Simulation summary

1. ordered InSb₀.₇₅As₀.₂₅ (space group P4̄3m), neutral oxygen interstitial (Oᵢ), 32-site supercell, all Δμ = 0 relative to the elemental phases: r2SCAN+D3(BJ) (remark: doubtful: it includes the strain energy of another functional's geometry) formation energy -1.4 eV
2. Na₂PtH₆ (space group Fm3̄m), (110)-oriented surface, 10.2 Å thick film: DFT-LDA ionization potential 6.3 eV